Computed values

formula & space group & case & theory & remark & formation energy [eV] \\
\hline
InGaAl2O6 (indium gallium aluminum oxide) & Cm, no. 8 & neutral H_i center, vs. pure elements, 30 atoms/cell & PBE+D3(BJ) & doubtful: it includes the strain energy of another functional's geometry & 1.24 \\